crystal & symmetry & functional & volume [Å³/atom] \\
\hline
AcAg2KTe4 & I4mm & r2SCAN+rVV10 & 30.3 \\
HfCuSi2 & P4/nmm & DFT (r2SCAN) & 15.1 \\
Cr9K2PtS16 & P-1 & DFT (r2SCAN) & 18.8 \\
LaEuO2S & P3m1 & DFT (r2SCAN) & 18.7 \\